{"compound": "CsGaSe3", "space_group": "P21/c", "system": "(010) surface, 12.8 Å film", "method": "LDA", "remark": "doubtful: it includes the strain energy of another functional's geometry", "surface energy [J/m2]": 0.17}
{"compound": "C2 Si1 Ta1(10-10) surface", "space_group": "P63mc, No. 186", "system": "slab thickness = 8.3 Å", "method": "PET-MAD-S 1.6 (machine-learned potential)", "surface energy [J/m2]": 1.81}
{"compound": "Pt2GeSi", "space_group": "Pmn21", "system": "(100) surface, 3.7 Å film", "method": "CHGNet 0.3.0 (machine-learned potential)", "surface energy [J/m2]": 0.77}
{"compound": "TiSnO4", "space_group": "Pmn21", "system": "(100) surface, 9.2 Å film", "method": "MACE-MPA-0 (machine-learned potential)", "surface energy [J/m2]": 1.27}